* orthorhombic ZnPtMg3 (#59): DFT (r2SCAN) L* 90, CIELAB a* (+ red, − green) -1, b* coordinate in CIELAB colour space 6, chroma C* 7
* trigonal Ta2CTeS (#156): r2SCAN+rVV10 L* 74, CIELAB a* (+ red, − green) -8, b* coordinate in CIELAB colour space 14, chroma C* 16